Computed values

rock-salt InN (space group Fm-3m), (001) surface, 9.3 Å film by DFT-r2SCAN => electron work function 4.3 eV